Computed values

At the PBE level, a (0001)-oriented surface of Ga2InAu2 in P63/mmc, hexagonal (13.2 Å thin film) (remark: doubtful) shows a mean density of states in a window of roughly ±0.2 eV centred on E_F of 0.430 states/eV per atom.